Sr4Ca4Si3Ge (I4mm) by HSE03 (remark: doubtful: it includes the strain energy of another functional's geometry) => energy of mixing from SrCaGe and SrCaSi in the P4/nmm structure 0.029 meV/atom